Simulation summary

r2SCAN+rVV10 run on single Rh atom adsorbed on Ir(110) (remark: this method missed its lab check on metal adatoms; the program warned about an electronic state; the slab's magnetism may be an artefact) finished: adsorption energy relative to the free atom (negative = bound) = -5.698 eV
RPBE run on a single F adatom on Cu(111) (remark: not checked against measurements) finished: adsorption energy relative to the free atom (negative = bound) = -3.570 eV
GGA-PBEsol run on adsorbed Co monomer on Ru(0001) stretched biaxially by 1.5% (remark: the same calculation in r2SCAN+rVV10 missed its lab check on metal adatoms) finished: adsorption energy relative to the free atom (negative = bound) = -4.881 eV
r2SCAN+rVV10 run on isolated Ir(ads) on biaxially strained W(110) (ε = −1.5%, compressive) (remark: this method missed its lab check on metal adatoms) finished: adsorption energy relative to the free atom (negative = bound) = -7.818 eV
r2SCAN+rVV10 run on a single Ir adatom on Ta(100) (remark: this method missed its lab check on metal adatoms) finished: adsorption energy relative to the free atom (negative = bound) = -9.084 eV
r2SCAN+rVV10 run on single Cr atom adsorbed on Co(0001) (remark: this method missed its lab check on metal adatoms; functionals disagree on its spin) finished: adsorption energy relative to the free atom (negative = bound) = -2.789 eV
r2SCAN+rVV10 run on isolated Rh adatom on F-covered Si(111) (F bound 1:1 to the top-layer Si atoms) (remark: this method missed its lab check on metal adatoms; it lies within the top layers, so is no ordinary adatom; may depend on the cell and k-mesh; an idealized termination) finished: adsorption energy relative to the free atom (negative = bound) = -4.854 eV
GGA-PBEsol run on single Ru adatom on Mo(110) with Pd in a quarter of its top layer (remark: the same calculation in r2SCAN+rVV10 missed its lab check on metal adatoms; the added element's arrangement is assumed) finished: adsorption energy relative to the free atom (negative = bound) = -7.059 eV
RPBE run on a single Ir adatom on bare TiN(100) (remark: the same calculation in r2SCAN+rVV10 missed its lab check on metal adatoms; the program warned about an electronic state) finished: adsorption energy relative to the free atom (negative = bound) = -3.895 eV
r2SCAN+rVV10 run on single phosphorus adatom on a bare InP(110) surface (remark: not checked against measurements) finished: adsorption energy relative to the free atom (negative = bound) = -2.334 eV
GGA-PBEsol run on single Ru atom adsorbed on Ag(100) (remark: the same calculation in r2SCAN+rVV10 missed its lab check on metal adatoms) finished: adsorption energy relative to the free atom (negative = bound) = -3.608 eV
rev-vdW-DF2 run on single copper adatom on a bare AlN(10-10) surface (remark: the same calculation in r2SCAN+rVV10 missed its lab check on metal adatoms) finished: adsorption energy relative to the free atom (negative = bound) = -2.140 eV
GGA-PBEsol run on single H adatom on monolayer MoS2 (remark: not checked against measurements) finished: adsorption energy relative to the free atom (negative = bound) = -0.786 eV